With PBEsol, we obtain for neutral interstitial Zn (Zn_i) in MgCdZnO3 [P6_3mc, #186] (48-site supercell) a net spin magnetization integrated over the cell of 0.098 μB and a largest local magnetic moment (spin contribution) of 0.004 μB. Calculations on In-site Hg (Hg_In) in Gd3InO6 [Cmc2_1, #36] (on 1 of 4 sublattice sites) with PBEsol yield a net spin magnetization integrated over the cell of 83 μB and a largest local magnetic moment (spin contribution) of 6.850 μB. With PBEsol+D3(BJ), we obtain for O-site As (As_O) (site 2 of 2) in behoite (BeH2O2) (on 1 of 16 sublattice sites) a net spin magnetization integrated over the cell of 1 μB. Calculations on Au-site Pb (Pb_Au) in K3Au3As2 [R-3m, #166] (on 1 of 12 sublattice sites) with r2SCAN (remark: doubtful) yield a net spin magnetization integrated over the cell of 0.333 μB and a largest local magnetic moment (spin contribution) of 0.097 μB. Calculations on Ni substituting for Ga in wurtzite GaN [P63mc] (1 in 18) with r2SCAN yield a net spin magnetization integrated over the cell of 3 μB and a largest local magnetic moment (spin contribution) of 1.765 μB. With r2SCAN+D3(BJ), we obtain for In-site Hg (Hg_In) (site 3 of 4) in In4Sn3O12 [P1, #1] (on 1 of 8 sublattice sites) a net spin magnetization integrated over the cell of 1 μB and a largest local magnetic moment (spin contribution) of 0.239 μB. With PBEsol, we obtain for a neutral vacant Sb site (Vac_Sb) in ordered In0.75Ga0.25As0.75Sb0.25 [Pmm2, #25] (32-site supercell) (remark: doubtful: the moment doesn't fit the electron count, so bands are partly filled on this k-mesh) a net spin magnetization integrated over the cell of 0.677 μB and a largest local magnetic moment (spin contribution) of 0.042 μB. Calculations on Ge-site Al (Al_Ge) (4-fold site) in MgGe2O5 [C2/c, #15] (on 1 of 8 sublattice sites) with r2SCAN yield a net spin magnetization integrated over the cell of 1 μB and a largest local magnetic moment (spin contribution) of 0.150 μB. With r2SCAN, we obtain for Ag substituting for Ca in CaPbHf2O6 [Imm2] (1 in 4) (remark: doubtful: the run may have ended in a false, metastable or unconverged electronic or spin state) a net spin magnetization integrated over the cell of 0.209 μB and a largest local magnetic moment (spin contribution) of 0.024 μB. With r2SCAN, we obtain for a neutral Be-on-Ag antisite in tetragonal beryllium silver vanadium oxide (BeAgVO$_{4}$) [I-4, #82] (35-atom cell) a net spin magnetization integrated over the cell of 1 μB and a largest local magnetic moment (spin contribution) of 0.212 μB. Calculations on a neutral H interstitial in YCd2BiO6 [R3] (30-atom cell) with LDA (remark: doubtful) yield a net spin magnetization integrated over the cell of 0.000 μB and a largest local magnetic moment (spin contribution) of 0.000 μB. With r2SCAN, we obtain for P-site Sb (Sb_P) in CsVP2S7 [C2, #5] (on 1 of 6 sublattice sites) a net spin magnetization integrated over the cell of 4 μB and a largest local magnetic moment (spin contribution) of 1.800 μB. With r2SCAN+rVV10, we obtain for In-site Zr (Zr_In) (4-fold site) in ordered In1.5Al0.5Se3 [Cm, #8] (on 1 of 12 sublattice sites) (remark: doubtful) a net spin magnetization integrated over the cell of 0.413 μB and a largest local magnetic moment (spin contribution) of 0.070 μB. With rVV10, we obtain for O substituting for Cl in CdSnSCl2 [Cmcm] (1 in 12) a net spin magnetization integrated over the cell of 1 μB and a largest local magnetic moment (spin contribution) of 0.154 μB. With r2SCAN+D4, we obtain for a neutral vacant P site (Vac_P) (next to 1 Al, 2 Ga and 1 In) in ordered In0.2Ga0.4Al0.4P [Cm, #8] (30-site supercell) (remark: doubtful) a net spin magnetization integrated over the cell of 0.333 μB and a largest local magnetic moment (spin contribution) of 0.040 μB. With SOGGA, we obtain for Ni-site Be (Be_Ni) in BaNiO3 [P6_3mc, #186] (on 1 of 6 sublattice sites) a net spin magnetization integrated over the cell of 1.997 μB and a largest local magnetic moment (spin contribution) of 0.303 μB. Calculations on Mn-site Cu (Cu_Mn) (15-fold site) in Mn5Si3 [P6_3/mcm, #193] (on 1 of 20 sublattice sites) with HSEsol (remark: doubtful: the cells may be in different spin or electronic states, so their differences needn't come from the stated change) yield a net spin magnetization integrated over the cell of 59.14 μB. Calculations on O-site N (N_O) in La4MnOS6 [P6_3mc, #186] (on 1 of 4 sublattice sites) with PBEsol (remark: not the ground state) yield a net spin magnetization integrated over the cell of 19 μB and a largest local magnetic moment (spin contribution) of 4.064 μB. Calculations on O substituting for F (site 2 of 5) in BaAgF5 [P-1] (1 in 20) with vdW-DF2 yield a net spin magnetization integrated over the cell of 1 μB and a largest local magnetic moment (spin contribution) of 0.944 μB. With r2SCAN+rVV10, we obtain for a neutral vacant F site (Vac_F) (site 3 of 3) in KFeAgF6 [C2, #5] (27-site supercell) (remark: doubtful: the cells may be in different spin or electronic states, so their differences needn't come from the stated change) a net spin magnetization integrated over the cell of 15 μB. Calculations on Ir-site In (In_Ir) (site 3 of 3) in WIr2Co [Amm2, #38] (on 1 of 16 sublattice sites) with LDA (remark: doubtful) yield a net spin magnetization integrated over the cell of 1.778 μB. With r2SCAN, we obtain for a neutral vacant N site (Vac_N) in K3H2GeNO3 [P-1, #2] (40-site supercell) a net spin magnetization integrated over the cell of 1 μB and a largest local magnetic moment (spin contribution) of 0.040 μB. Calculations on S substituting for N (site 1 of 3) in Ti4CrC2N3 [R3m] (1 in 12) with HISS (remark: doubtful) yield a net spin magnetization integrated over the cell of 9.065 μB. Calculations on a neutral vacant Mg site (Vac_Mg) in Mg2NiO3 [P-3m1, #164] (54-site supercell) with PBEsol+SOC yield a net spin magnetization integrated over the cell of 15.99 μB, a largest local magnetic moment (spin contribution) of 1.516 μB and a max. abs. orbital moment on a single atom of 0.136 μB. With WC, we obtain for a neutral vacant Si site (Vac_Si) (site 5 of 6) in ordered Sn0.1Ge0.3Si0.6 [Cm, #8] (30-site supercell) a net spin magnetization integrated over the cell of 0.000 μB and a largest local magnetic moment (spin contribution) of 0.000 μB. Calculations on Te-site Bi (Bi_Te) in ordered Ga0.5Al0.5Te0.5S0.5 [P3m1, #156] (on 1 of 9 sublattice sites) with PBEsol+D3(BJ) (remark: doubtful: the moment doesn't fit the electron count, so bands are partly filled on this k-mesh) yield a net spin magnetization integrated over the cell of 0.550 μB and a largest local magnetic moment (spin contribution) of 0.072 μB. Calculations on a neutral vacant Na site (Vac_Na) (site 2 of 2) in Na3InCl6 [R-3, #148] (30-site supercell) with PBEsol+D3(BJ) yield a net spin magnetization integrated over the cell of 1 μB and a largest local magnetic moment (spin contribution) of 0.179 μB. With r2SCAN, we obtain for a neutral vacant Se site (Vac_Se) in a sheet of Sn3S4Se2 (36-site supercell) (remark: doubtful) a net spin magnetization integrated over the cell of 0.500 μB and a largest local magnetic moment (spin contribution) of 0.047 μB. Calculations on As-site Si (Si_As) in BaMgAsF [P4/nmm, #129] (on 1 of 8 sublattice sites) with AM05 (remark: doubtful) yield a net spin magnetization integrated over the cell of 0.332 μB and a largest local magnetic moment (spin contribution) of 0.054 μB. Calculations on Se-site P (P_Se) (next to 4 Cd) in ordered Cd0.875Hg0.125S0.75Se0.25 [P3m1, #156] (on 1 of 6 sublattice sites) with r2SCAN (remark: doubtful) yield a net spin magnetization integrated over the cell of 0.195 μB and a largest local magnetic moment (spin contribution) of 0.058 μB. With rSCAN, we obtain for neutral Ti on the Sr site (Ti_Sr) (site 2 of 4) in ordered Ba0.375Sr0.625TiO3 [P4/mmm, #123] (40-site supercell) a net spin magnetization integrated over the cell of 2 μB and a largest local magnetic moment (spin contribution) of 1.661 μB. Calculations on Ga-site Cu (Cu_Ga) in zinc-blende GaP [F-43m, #216] (on 1 of 27 sublattice sites) with LDA (remark: doubtful) yield a net spin magnetization integrated over the cell of 0.383 μB and a largest local magnetic moment (spin contribution) of 0.059 μB.